thermal ALD, film: RhAl, starting surface: RhAl(110), mixed Al/Rh termination, pulse sequence: RhH(PF₃)₄, Al(CH₃)₃, H₂ (doses: 10 Pa for 2 s then 100 Pa for 10 s then 100 Pa for 10 s, with 5 s purges) was studied in a mean-field microkinetic model on RPBE//rev-vdW-DF2 (worse than guessing on published processes) (remark: this model missed its lab check; growth from the precursor alone may be false; no growth of RhAl, with solid C favoured; that may be false, as this functional puts deposition too far uphill), where its net Al deposition per ALD cycle at 100 °C equals 0.00 atoms/nm² and its net Rh deposition per ALD cycle at 100 °C equals 0.00 atoms/nm².

Within a mean-field microkinetic model on optB88-vdW//rev-vdW-DF2 (worse than guessing on published processes), thermal ALD, film: IrAl, starting surface: IrAl(110), mixed Al/Ir termination, pulse sequence: IrCl(CO)₃, Al(CH₃)₃, H₂ (doses: 10 Pa for 2 s then 100 Pa for 10 s then 100 Pa for 10 s, with 5 s purges) (remark: this model missed its lab check; growth from the precursor alone may be false; the model has no sink for the precursor's carbon, so any that stays limits growth; saturation is unsure, as dense layers rebuild the surface; self-limited growth, off the film's composition) is found to have a net Al deposition per ALD cycle at 200 °C of 0.019 atoms/nm² and a net Ir deposition per ALD cycle at 200 °C of 23 atoms/nm².